Calculated properties

germanium (100) surface in the 2×1 reconstruction with one hydrogen atom at each end of every dimer, etch step (*Ge)2(*GeH)Ge• + CHF3(g) → (*Ge)2(*GeH)GeF + CHF2(g) (the dangling bond taking F from CHF3), periodic slab with a lateral area of 1.28 nm²
functional: transition-state theory on RPBE//r2SCAN+rVV10
remark: r2SCAN+rVV10 missed its lab check on barriers; semilocal DFT tends to lower or remove radicals' barriers
log base 10 of the number of barrier crossings per second per open site from the gas at 25 °C and 1 Torr: -18.7
log base 10 of the number of barrier crossings per second per open site from the gas at 250 °C and 1 Torr: -9.2
log base 10 of the number of barrier crossings per second per open site from the gas at 600 °C and 1 Torr: -3.9

α-cristobalite SiO2(101) with 4.9 single silanols per nm², band of the symmetric B-Cl stretch of Cl bonded to B (mixed with the skeletal bend at B bonded to two Cl and O; motion of the slab's own bonds; one mode per cell) at the reacting site after the step O-H* + BCl3 → O-BCl2* + HCl, 1.6 nm² cell
functional: PBEsol
remark: not checked against measurements; the product may have lower forms; less sure, as it couples to atoms that were held; rough, from few k-points
IIR per cell (in-plane, x + y): 0.6 km/mol

SiI3N(CH3)2 adsorbed on Si/Ti-terminated Ti5Si3(0001)
functional: rev-vdW-DF2
remark: the program warned about an electronic state
shortest N-Ti distance (adsorbate N, surface Ti): 2.42 Å
shortest I-Ti distance (adsorbate I, surface Ti): 2.85 Å
intra-adsorbate C–N bond length: 1.50 Å
intra-adsorbate N–Si bond length: 1.81 Å
largest Si-I bond length inside the adsorbate: 2.51 Å

(0001) face of wurtzite-structure ZnO after hydroxylation, carrying 5.6 OH bridges per nm², surface Zn atom (bonded to 4 O; 1.3 Å below the adsorbate-free surface's top heavy atom; one of 2 alike) beside intact adsorbed SiH2Cl2, adsorbed at a surface density of 0.92 × 10¹⁴ per cm²
functional: r2SCAN+rVV10
remark: the slab has an unscreened polarization field; at best metastable, as a reacted form is lower; a bond of the surface opens
shortest Zn–O bond: 1.97 Å
largest bond length d(Zn–O): 2.01 Å

the aqueous oxidation of the Ge-Ge bond of Ge(GeH3)3-GeH3 (a cluster model of germanium) by H2O2 with HF, 3 further explicit waters, etchant at 1 mol/L, its parts already together, one-step oxidation
functional: ωB97M-V/SMD//B3LYP-D4
remark: this method missed its lab check; B3LYP-D4 and ωB97M-V disagree, so the saddle may be misplaced; probably too high, as this functional overestimates saddles with a long O-O bond; ωB97M-V's barriers for Ge and SiGe are far above those from measured etch rates
gas-phase electronic contribution to ΔG‡ at 25 °C: 109.4 kJ/mol
contribution of implicit solvation to the free energy of activation at 25 °C: 7.0 kJ/mol
ZPE correction to the activation free energy at 25 °C: -6.0 kJ/mol
thermal enthalpy correction to ΔG‡ (excluding ZPE) at 25 °C: 1.6 kJ/mol
−TΔS contribution to ΔG‡ at 25 °C: 53.3 kJ/mol

the gas-phase ion-pair formation e⁻ + PdCp2 → PdCp⁺ + Cp⁻ + e⁻
functional: B2GP-PLYP-D3(BJ)//ωB97X-D3(BJ)
remark: not checked against measurements; a ground state's spin is unsure
thermochemical reaction threshold ΔE(0 K): 7.59 eV

the aqueous cleavage of the Si-O bond of Si(OH)F2-OSiH3 (a cluster model of SiO2) by OH⁻, 1 further explicit water, etchant at 1 mol/L, associative path
functional: r2SCAN-D4/SMD//B3LYP-D4
remark: this method missed its lab check; the change with temperature is unreliable; with so few waters the barrier may be far off
per-bond log10 TST rate (rate in s⁻¹) for 1 M etchant at T = 80 °C: 4.7

decomposition of adsorbed OCHCC(O)O to adsorbed CC(O)O and adsorbed HCO on the Ir(100) surface
functional: RPBE//rev-vdW-DF2
remark: not checked against measurements
reaction energy with each species adsorbed separately: -0.03 eV

fully oxygen-covered TiN(111), with the O adatoms extending the N sublattice and a third of them carrying H, F atom (bonded to C; one of 2 alike) of intact adsorbed CF2, adsorbed at a surface density of 1.08 × 10¹⁴ per cm²
functional: PBEsol ΔSCF on r2SCAN+rVV10 geometries
remark: its lab check passed, but had no case like this; an idealized termination; at best metastable, as a reacted form is lower
F 1s core-level binding energy relative to EF (calibrated against one experimental peak): 686.83 eV

CH2CH2OH coadsorbed with acac on Mo(110) (acac preadsorbed at 2.3 nm⁻²), 1.75 nm² cell, acac: acetylacetonate
functional: rev-vdW-DF2
remark: the layer has a lower arrangement that the search missed
intra-adsorbate O–H bond length: 0.98 Å

a-InGaZnO (In:Ga:Zn = 1:3:6), O atom (bonded to 1 Ga and 3 Zn; 3.20 Å from the defect) at an O vacancy (charge +2; the missing O was bonded to 1 Ga and 3 Zn; nearest metals Zn at 2.3 Å, Zn at 2.5 Å, Zn at 2.6 Å, Ga at 2.8 Å and Zn at 3.2 Å)
functional: r2SCAN
remark: such values missed their lab check; a learned potential made the glass; includes a lasting rearrangement of the glass
¹⁷O C_Q: -1.97 MHz
electric-field-gradient (EFG) asymmetry η: 0.51

ordered Mg0.125Zn0.875Se (F-43m, No. 216), K dopant on a Zn site, ordered alloy, Wyckoff position 4b, coordinated by 4 Se at an average distance of 2.47 Å
functional: HSE06
remark: a lower state may be missing; a further charge may be stable; not checked against measurements
upper limit of the stable charge-state range: 1 e
lowest stable net charge: -1 e

amorphous In-Zn-O with In:Zn = 5:1, In atom (bonded to 5 O; to 6 O without the defect; 2.32 Å from the defect) at an O vacancy (charge 0; the missing O was bonded to 4 In; nearest metals In at 1.9 Å, In at 2.3 Å, In at 2.5 Å, In at 2.7 Å and Zn at 3.1 Å)
functional: LAK on r2SCAN geometries
remark: such values missed their lab check, which had only other elements; a learned potential made the glass; it may ionize in a larger cell
¹¹⁵In quadrupolar coupling constant C_Q: 207 MHz

surface reaction SiHCl3_ad → SiCl3_ad + H_ad on Si-terminated TaSi2(10-12) in the presence of 15.7 coadsorbed F per nm², simulation cell of 1.53 nm² in the surface plane
functional: harmonic transition-state theory on rev-vdW-DF2
remark: this method missed its lab check on clean surfaces' barriers; the surface itself rearranges; the layer rearranges into a lower form than its reference; the layer has a lower arrangement that the search missed; counts from the reactant's rearranged layer; the top may be too high, as its layer is in a higher form than the reactant's; the search may have missed a lower arrangement of the layer; may include a further rebuilding of the surface; may be too fast, as any rise to the separated fragments isn't counted
log10 of the forward rate constant in s⁻¹ at 200 °C: -9.1
log10 of the forward rate constant in s⁻¹ at 300 °C: -5.3
log10 of the forward rate constant in s⁻¹ at 400 °C: -2.7

hexagonal BN, Al replacing B (Al_B), net spin moment: 1 μB for charge -1, 0 μB for charge -2
functional: r2SCAN
remark: one charge is never the lowest (negative U); such energies were too low in their lab check
E_opt (vertical), electron photoionization to the conduction band from charge -2: 1.21 eV
Eem for hole capture at q = -2 (vertical, if radiative): 3.57 eV

wurtzite GaN (P63mc), Zn–Mg complex (Zn_Ga–Mg_Ga), charge 0, spin 1, about Cs symmetry, nucleus: Mg with 4 N at 2.02 to 2.09 Å, part of the defect, 2.09 Å from the atom with the most spin
functional: DD-PBE0 on HSE06 geometries
remark: probably depends on the cell's size; the isotropic part lacks core polarization
isotropic hyperfine constant a(²⁵Mg): 2.77 MHz
axial component b of the ²⁵Mg hyperfine tensor (A∥ = A_iso + 2b): -0.58 MHz

2H-AlN, Ta replacing Al (Ta_Al), net spin moment: 1 μB for charge +1, 2 μB for charge 0
functional: r2SCAN
remark: such energies were too low in their lab check
vertical emission energy for radiative electron capture at charge state +1: 0.68 eV
E_opt (vertical), electron photoionization to the conduction band from charge 0: 2.17 eV
Eem for hole capture at q = 0 (vertical, if radiative): 2.73 eV
vertical hole photoionization energy of the defect in charge state +1: 4.23 eV

[GeCl2(OH)]⁻ dissolved in water, singlet, trigonal-pyramidal structure
functional: B3LYP-D4/C-PCM with no outer waters
internuclear distance of the Ge–Cl bond: 2.402 Å
length of the Ge–O(H) bond: 1.869 Å

the third transition state in the aqueous cleavage of the Mo-N bond of MoO2(OH)-NHMoO2OH (a cluster model of the oxidised surface of a nitride of Mo) by HO2⁻ (keeping its O-O bond), 3 further explicit waters, etchant at 1 mol/L, a path on which the metal first binds the new group; at this point: Mo-N breaks
functional: ωB97M-V/SMD//B3LYP-D4
Mo–N(leaving group) Wiberg bond index: 0.04
charge of the central Mo in Knizia's intrinsic atomic orbital scheme: 1.93 e
IAO partial charge of the leaving nitrogen atom: -0.96 e

gas-phase silylation reaction VOCl3 + Si2Cl6 → VO(SiCl3)Cl2 + SiCl4
functional: transition-state theory with Eckart tunneling on ωB97M-V//ωB97X-D3(BJ)
remark: not checked against measurements
log10 rate constant (cm3 molecule-1 s-1, 100 °C, high-P limit): -47.4
log10 rate constant (cm3 molecule-1 s-1, 200 °C, high-P limit): -40.7
log10 rate constant (cm3 molecule-1 s-1, 300 °C, high-P limit): -36.3
log10 rate constant (cm3 molecule-1 s-1, 400 °C, high-P limit): -33.2

MgAl2O4 spinel (Fd-3m), Li on Al's site
functional: r2SCAN with HSE06 band edges + a polaron self-interaction correction
remark: the host's gap may be too narrow
double acceptor level (2-/-) above Ev: 2.78 eV
double acceptor level (2-/-) below Ec: 4.41 eV

α-Ga2O3 (R-3c) with W on 6.25% of the Ga sites (2.6×10²¹ cm⁻³), periodic array of neutral dopants, at the undoped r2SCAN lattice, no spin-orbit coupling
functional: r2SCAN
remark: not checked against measurements; one dopant per cell can't show mixed charge states
ratio of free-carrier concentration in the host bands to dopant concentration: 0.00

ceria (CeO2) (Fm-3m), Li on Ce's site
functional: DD-RSH-CAM
remark: a further charge may be stable
upper limit of the stable charge-state range: 1 e
lowest stable net charge: -3 e

O_i near the a-HfO2/a-InGaZn4O7 interface, z = 1.0 Å into a-InGaZn4O7 (z = 0 at interface 2), nearest bonded atoms 2 O at q = +2, 2 Hf and 1 Zn at q = -2
functional: HISS
remark: one site in one model; the glass itself may hold the carrier; includes a wider rearrangement of the stack; the defect moves or rebonds away from this site; not converged with the cell's size; its depth differs with its charge; the same calculation in HSE06 missed its lab check
(0/-2) charge transition level above the VBM of amorphous InGaZn4O7: 2.52 eV

rutile TiO2(110), fluorinated and reconstructed, carrying terminal plus bridging F after substitution of 3.5 O per nm² by 2 F apiece, removal of one surface atom as TiF4(g), lateral cell area of 1.15 nm²
functional: r2SCAN+rVV10
remark: not checked against measurements; a rebuilt layer, which a real surface needn't reach; an upper bound; sensitive to the slab's thickness
lowest removal energy found among the sites, with any ligands supplied by the surface: 3.69 eV

aqueous H2O + Sn(OH)(CH3)2(OSn(OH)2(CH3)) reaction that gives Sn(OH)2(CH3)2 + Sn(OH)3(CH3), pure water as a continuum only, non-dissociated solutes at 1 mol/L
functional: LC-ωPBE-D3(BJ)/SMD//B3LYP-D4
remark: checked against only a few measurements
free-energy change ΔG from reactants to products at 25 °C: -5.6 kJ/mol

reaction Cu(iPr-amd)* → Cu(CH3CH(CH2)NC(CH3)NCH(CH3)CH3)* + H* on Al-terminated θ-CuAl2(001) precovered with 1.1 iPr-amd per nm², 1.83 nm² cell, iPr-amd: N,N'-diisopropylacetamidinate
functional: optB88-vdW//rev-vdW-DF2
remark: the same calculation in rev-vdW-DF2 missed its lab check on clean surfaces' barriers
reaction barrier measured from the adsorbed reactant: 1.67 eV
saddle-point energy with respect to the gaseous reactant: -3.01 eV
TS energy shift, covered minus clean surface, gas-referenced: -0.08 eV

the reaction Co(tmeda)Cl2* → CoCl2* + tmeda* on Si-terminated CoSi2(111), tmeda: tetramethylethylenediamine
functional: rev-vdW-DF2
remark: this method puts whole depositions too far uphill
reaction energy with each species adsorbed separately: -0.75 eV

α-Al2O3 (R-3c), W interstitial defect (W_i), net spin moment: 0 μB for charge +4, 1 μB for charge +3
functional: HISS
remark: the same atoms are lower as another defect; one charge is never the lowest (negative U); the spin is unsure; a lower electronic state was found; it has rearranged away from the named sites; this method missed its lab check
transition level (3+/4+) above Ev: 3.61 eV
transition level (3+/4+) below Ec: 5.84 eV

silicon (100) surface in the 2×1 reconstruction with one hydrogen atom at each end of every dimer, etch step (*Si)2(*SiH)SiH + H2O2(g) → (*Si)(*SiH)SiH(OH) + *Si(OH) (H2O2 breaking the Si-Si back bond; biaxially strained by +2%), periodic slab with a lateral area of 1.23 nm²
functional: r2SCAN+rVV10
ZPE(product) − ZPE(separated reactants): 0.06 eV

the second transition state in the aqueous oxidation of the Si-C bond of Si(OH)2F-CH2SiH3 (a cluster model of SiC or SiCO) by H2O2, 3 further explicit waters, etchant at 1 mol/L, multistep oxidation; at this point: C-O forms, Si-C breaks, O-O breaks and H transfer
functional: B3LYP-D4/C-PCM
silicon–carbon separation along the bond to the leaving group: 1.979 Å
absolute value of the imaginary frequency: 531 1/cm

zinc blende GaAs, Pt replacing Ga (Pt_Ga), charge 0, spin 3/2, about Td symmetry, nucleus: As with 4 Ga at 2.45 to 2.46 Å, 10.12 Å from the atom with the most spin, mean of 12 alike
functional: HSE06
remark: the ground state is unsure; the isotropic part lacks core polarization; in a test radical the isotropic part was over 25% off the all-electron value
A_iso(⁷⁵As): 3.75 MHz
⁷⁵As anisotropic hyperfine constant b (A∥ = a + 2b): 0.70 MHz